Crystal & Space group & Case & Method & Remark & Result \\
\hline
BaTi0.619Sn0.381O3 & Pm-3m & random alloy & r2SCAN meta-GGA & - & E$_{mix}$ -4.1 meV atom⁻¹; interaction parameter Ω -0.087 eV per shared site; crystal density 6.46 g/cc; unit-cell volume increase over the Vegard value 0.9 % \\
Cd$_{0.733}$Sr$_{0.267}$CN$_{2}$ & R-3m & random alloy & r2SCAN meta-GGA & - & E$_{mix}$ 10.2 meV atom⁻¹; interaction parameter Ω 0.208 eV per shared site; crystal density 4.29 g/cc; unit-cell volume increase over the Vegard value -0.6 % \\
Ga$_{0.625}$Fe$_{0.375}$As & F-43m & random alloy & r2SCAN meta-GGA & - & E$_{mix}$ 35.7 meV atom⁻¹; interaction parameter Ω 0.305 eV per shared site; crystal density 5.17 g/cc; unit-cell volume increase over the Vegard value 1.3 % \\
Nb$_{5}$SeSb$_{3}$ & I4/m & random alloy & r2SCAN meta-GGA & - & E$_{mix}$ 6.0 meV atom⁻¹; interaction parameter Ω 0.072 eV per shared site; crystal density 8.01 g/cc; unit-cell volume increase over the Vegard value 0.6 % \\
GaN$_{0.969}$P$_{0.031}$ & F-43m & random alloy & r2SCAN meta-GGA & - & E$_{mix}$ 29.4 meV atom⁻¹; interaction parameter Ω 1.970 eV per shared site; crystal density 6.03 g/cc; unit-cell volume increase over the Vegard value 0.0 % \\
SnO1.5S0.5 & P42/mnm & random alloy & r2SCAN meta-GGA & The cell didn't keep the structure that is given, since its atoms moved up to 1.2 Å from their sites, so its values are those of a distorted form & E$_{mix}$ 182.1 meV atom⁻¹; interaction parameter Ω 1.457 eV per shared site; crystal density 5.99 g/cc; unit-cell volume increase over the Vegard value 1.4 % \\
Zr$_{2}$Si$_{0.75}$Ir$_{0.25}$ & I4/mcm & random alloy & r2SCAN meta-GGA & - & E$_{mix}$ 38.4 meV atom⁻¹; interaction parameter Ω 0.614 eV per shared site; net spin magnetization 0.00 μB/atom; crystal density 7.12 g/cc; unit-cell volume increase over the Vegard value -0.5 % \\
Mg$_{0.622}$Zn$_{0.378}$Se & F-43m & random alloy & r2SCAN+rVV10 & - & E$_{mix}$ 12.9 meV atom⁻¹; interaction parameter Ω 0.110 eV per shared site; crystal density 4.00 g/cc; unit-cell volume increase over the Vegard value 0.0 % \\